Computed values

Calculations on phosphorus on the germanium site (PGe) (next to 2 Si and 2 Sn) in SnSi2Ge3 [I-4m2] (biaxial ε_∥ = +1% on (001), doping level 1/15) with PBEsol yield a unit cell dimension a of 4.085 Å, a unit cell dimension c of 17.02 Å, a mean dopant-site bond length (CN = 4) of 2.476 Å and a ΔV_atom/V_atom of -0.526 %.